Calculated properties

Task: estimate the r2SCAN+rVV10 result for a single layer of SnS-type GeSe (uniform polarization reversal at fixed lattice, at the transition state) (remark: not checked against measurements).
Answer: minimum Ge–Se distance for 5-fold coordinated Ge 2.47 angstrom and maximum Ge–Se bond length for Ge with coordination number 5 3.39 angstrom